The band of the antisymmetric N-H stretch of NH2 bonded to two Ir (2 modes per cell) at the reacting site after the step N2H4 → NH2* + NH2* (N2H4 dissociates at its N-N bond) on clean Ir(111) (1.0 nm² cell) was studied in PBEsol (remark: not checked against measurements; the product may have lower forms), where its surface-normal component of the infrared intensity per cell equals 0.0 km/mol.
The band of the antisymmetric Si-H stretch of SiH3 bonded to Ge (2 modes per cell) at the reacting site after the step Si2H6(g) → SiH3* + SiH3* (at two bonded surface atoms (bare Ge and bare Ge)) on otherwise H-covered Si(110) (1.3 nm² cell) was studied in r2SCAN+rVV10 (remark: not checked against measurements; the product may have lower forms), where its surface-normal component of the infrared intensity per cell equals 2.3 km/mol.
Within PBEsol, the band of the antisymmetric deformation of CH3 bonded to Si (mixed with the antisymmetric deformation of CH3 bonded to Ru and Si; 2 modes per cell) at the reacting site before the step Cl* + SiMe3* → SiMe3Cl (earlier: SiMe3Cl dissociates at its bond to Cl) on clean Ru(0001) (1.0 nm² cell) (remark: not checked against measurements) is found to have a surface-normal component of the infrared intensity per cell of 0.3 km/mol.
Within rev-vdW-DF2, the band of the rock of CH3 bonded to Si (the 2nd highest in wavenumber of 3 such; one mode per cell) at the reacting site before the step O-H* + HfCl4 → O-HfCl3* + HCl on (101)-oriented α-cristobalite SiO₂ with 2.4 O–TMS and 2.4 OH surface groups per 100 Å² (1.6 nm² cell) (remark: not checked against measurements; one of several forms of this termination; less sure, as it couples to atoms that were held) is found to have a surface-normal component of the infrared intensity per cell of 0.5 km/mol.
Within PBEsol, the band of the Si-H stretch of SiH2 bonded to C and Si (2 modes per cell) at the reacting site after the step SiH3CH3(g) → SiH2CH3* + H* (at the two atoms of one dimer (bare Si and bare Si)) on clean Si0.25Ge0.75(001)-2×1 (2.5 nm² cell) (remark: not checked against measurements; the product may have lower forms; rough, from few k-points) is found to have a sum of the two in-plane components of the infrared intensity per cell of 210 km/mol.
Within rev-vdW-DF2, the band of the C-H stretch of CH3 bonded to N (the 3rd highest in wavenumber of 3 such; one mode per cell) at the reacting site after the step N-H* + Hf(NMe2)4 → N-Hf(NMe2)3* + HNMe2 on amorphous Si₃N₄ slab bearing 4.3 NH₂ and 4.3 NH per square nanometer of surface (1.2 nm² cell) (remark: not checked against measurements; one small patch, and a learned potential made the glass; the product may have lower forms) is found to have a surface-normal component of the infrared intensity per cell of 0.0 km/mol.
The band of the Hf-O stretch of O bonded to Ge and Hf (mixed with the motion of the slab's own bonds; Ge-O stretch of O bonded to Ge and Hf; 2 modes per cell) at the reacting site after the step O-H* + Hf(NEtMe)4 → O-Hf(NEtMe)3* + HNEtMe on Ge(100)-(2×1) with 0.5 ML OH and 0.5 ML H (one of each on every dimer, OH all on one side of the row) (1.3 nm² cell) was studied in PBEsol (remark: not checked against measurements; the product may have lower forms), where its surface-normal component of the infrared intensity per cell equals 2.0 km/mol.
Within r2SCAN+rVV10, the band of the Hf-O stretch of OH bonded to Hf (one mode per cell) at the reacting site before the step O-H* + O-Hf(OH)3* → (O)2Hf(OH)2* + H2O (earlier: HfCl4 binds at O-H and loses Cl as HCl, then H2O replaces the grafted group's Cl with OH, releasing HCl (three times)) on hydroxylated m-HfO₂(1̄11) with 2.3 terminal and 2.3 bridging OH groups per nm² (1.3 nm² cell) (remark: not checked against measurements) is found to have a surface-normal component of the infrared intensity per cell of 3.2 km/mol.
Within r2SCAN+rVV10, the band of the up-and-down vibration of H bonded to three Mo (mixed with the in-plane vibration of H bonded to three Mo; one mode per cell) at the reacting site before the step NMe2* + H* → HNMe2 (earlier: HNMe2 dissociates at a bond to H) on bare Mo(110) (1.1 nm² cell) (remark: not checked against measurements) is found to have a surface-normal component of the infrared intensity per cell of 0.9 km/mol.
The band of the O-H stretch of weakly hydrogen-bonded OH bonded to Ti (2 modes per cell) on hydroxylated anatase TiO2(001), with 4.7 terminal OH per nm² (1.3 nm² cell) was studied in PBEsol (remark: not checked against measurements; the real surface's full reconstruction is left out), where its surface-normal component of the infrared intensity per cell equals 6.3 km/mol.
The band of the bend of CH bonded to two C and Ru (mixed with the C-C stretch of CH bonded to two C and Ru; the 2nd highest in wavenumber of 5 such; 2 modes per cell) at the reacting site after the step O-H* + RuCp2 → O-Ru(C5H5)* + CpH on hydroxyl-terminated α-Al₂O₃(0001) (15.3 μ-OH/nm²) (1.4 nm² cell) was studied in PBEsol (remark: not checked against measurements; the product may have lower forms), where its surface-normal component of the infrared intensity per cell equals 1.8 km/mol.
Within PBEsol, the band of the bend of SiH bonded to two C and Si (the higher in wavenumber of 2 such; one mode per cell) beside the reacting site before the step C2H2(g) → C2H2* (at the two atoms of one dimer (bare Si and bare Si)) on otherwise H-saturated 3C-SiC(001)-2×1 (1.5 nm² cell) (remark: not checked against measurements; less sure, as it couples to atoms that were held; rough, from few k-points) is found to have a sum of the two in-plane components of the infrared intensity per cell of 310 km/mol.